At the DFT-HSE06 level, the (11-20) surface of Pb2CdSeTe2 (P3m1) (8.7 Å film) shows an electron affinity (EA) of 3.68 eV. According to vdW-DF2, a neutral vacancy on the Ru sublattice (VRu) in monoclinic LiSc₂RuO₆ (P2₁/c) (vs. pure elements, 40 atoms/cell) (remark: not the ground state; doubtful: it includes the strain energy of another functional's geometry) has a formation energy of 6.13 eV. According to r2SCAN+rVV10, a 2D slab of 14H-PbI₂ (P3m1) (3 ML) has a cleaving energy of 0.19 J m-2. At the DFT-HSE06 level, a neutral vacancy on the B sublattice (VB) (site 1 of 2) in orthorhombic TiWB₂ (Amm2) (calculated in a cell of 28 atoms) shows a N(E) within ~0.4 eV of E_F of 0.223 states/eV per atom. According to DFT-HSE06, neutral antisite Ge on the Sn sublattice (GeSn) in rhombohedral ordered Sn₀.₂₅Ge₀.₇₅ (R3̄m) (Ge-rich case, periodic cell with 32 atoms) (remark: doubtful: it includes the strain energy of another functional's geometry) has a formation energy of 0.15 eV. According to DFT-HSE06, tetragonal Sc₃HfCu₂(110) (P4/mmm) (4.5 Å thick) has a workfunction of 3.21 eV. At the SG4 level, Ta substituting for Ir (TaIr) in hexagonal IrAl₃ (P6₃/mmc) (25% Ta-doped) shows a N(E) within ~0.4 eV of E_F of 0.295 states/eV per atom. According to r2SCAN+D3(BJ)-ATM, orthorhombic YPdAs(100) (Pnma) (6.9 Å thick) has a surface energy σ of 1.63 J m-2.